Calculated properties

| Crystal | Functional | Remark | Density [g/cm³] |
|---|---|---|---|
| non-crystalline Ge17Sb8Te75 | r²SCAN+rVV10 | a learned potential made the glass | 5.62 |